ε-tantalum nitride in No. 189, V_{Ta}[0] defect (3-fold site), Ta-rich environment, 36 atoms per supercell; TPSS (remark: doubtful: it includes the strain energy of another functional's geometry); formation energy: 4.61 eV
WMoC in P21212, neutral W vacancy, 24-atom cell, from the pure elements; PBEsol; formation energy: 2.56 eV